DFT results

With strained cells' levels (r2SCAN, without spin-orbit coupling), we obtain for ZnMgO₂ in I4₁/amd, #141 (temperature: 300, bands: hse06, carriers: holes, doping: 19) a holes' deformation potential of 2.9 eV.